Pd3P (No. 62) by PW91 -> density of states within about 0.4 eV of the Fermi level 0.376 states/eV per atom
CdZnO2 (Cmmm) by GGA-PBEsol -> volume 14.6 Å³ per atom
Au2O3 (auric oxide) (No. 43), (010) slab, d_slab = 12.8 Å by r2SCAN meta-GGA -> ionization potential 6.71 eV
SnSSe (No. 186), free-standing 2D crystal, 1 layer thick by PBEsol+D3 -> calculated smallest direct gap 1.389 eV